Calculations on hydrogen at a Σ5 coincidence-site-lattice symmetric tilt boundary in fcc Al, (310) plane and [001] tilt axis (solute coverage 0.99 atoms/nm²) with GGA-PBEsol (remark: the same calculation in r2SCAN missed its lab check) yield a lowest segregation energy E$_{seg}$,min with respect to the most stable solute site in bulk Al (negative if bound) of -0.27 eV.